First-principles data

1. the gas-phase dissociative electron attachment e⁻ + VCl2 → VCl + Cl⁻: ωB97M-V//ωB97X-D3(BJ) (remark: not checked against measurements) thermochemical threshold energy at 0 K 1.15 eV